[optB88-vdW//rev-vdW-DF2] SiH3N(CH3)2(a) → SiH2N(CH3)2(a) + H(a) on the Si-terminated (111) face of TiSi2, Strukturbericht C54 (remark: the same calculation in rev-vdW-DF2 missed its lab check): forward barrier Ea,fwd, referenced to the adsorbed reactant = 0.03 eV, saddle-point energy with respect to the gaseous reactant = -0.92 eV
[RPBE//rev-vdW-DF2] C2H5* → CH3* + CH2* on Al-terminated RuAl(100): forward barrier Ea,fwd, referenced to the adsorbed reactant = 2.38 eV